Calculated properties

Within rev-vdW-DF2, the MoO$_2$Br$_2$* + Si* → MoO$_2$Br* + SiBr* step on the (111) surface of Mo (remark: a reactant or product has no intact minimum) is found to have a Mo-Br bond length in the transition state (breaking bond) of 3.55 Å, a forming Br-Si bond distance at the TS of 2.66 Å, a rigid-slab imaginary frequency at the first-order saddle point, given as a positive number of 21 cm-1, a Bader charge on the adsorbate in the transition state (net) of -2.31 e and a zero-point energy contribution to the forward activation barrier of 0.01 eV.
Within rev-vdW-DF2, bond cleavage in MoNBr$_3$* yielding MoNBr$_2$* and Br* on the Mo/N-terminated (001) facet of β-phase Mo$_2$N (remark: the barrier may be far too high, as the path may not begin at the reactant's lowest pose) is found to have a Mo-Br bond length in the transition state (breaking bond) of 3.35 Å, a rigid-slab imaginary frequency at the first-order saddle point, given as a positive number of 38 cm-1, a Bader charge on the adsorbate in the transition state (net) of -1.32 e and a zero-point energy contribution to the forward activation barrier of -0.01 eV.